First-principles data

| Crystal | Space group | Case | Method | Computed largest E_g near the Fermi energy [eV] | Computed highest occupied to lowest unoccupied eigenvalue gap [eV] | observed |
|---|---|---|---|---|---|---|
| AlCl3 | C2/m, no. 12 | biaxially strained by +2.4% in the (001) plane | HSE06+D4 | 6.514 | 6.514 | - |
| GaAl7As4Sb4 | Cm, no. 8 | - | WC | 0.440 | 0.440 | - |
| MgInAlO4 | Imma, no. 74 | - | PBEsol | 2.671 | 2.671 | - |
| monoclinic In2Ge2O7 | - | point defect H_O (site 3 of 3), 1 in every 21 substituted | PBEsol | 2.349 | 0.000 | undoped In2Ge2O7 (C2/m): band gap = 4.43 eV |